1. Cu9Se8 (R3m): DFT-r2SCAN states at the Fermi level per eV per atom of its element (Cu 3d) 0.52, states at the Fermi level per eV per atom of its element (Se 4p) 0.92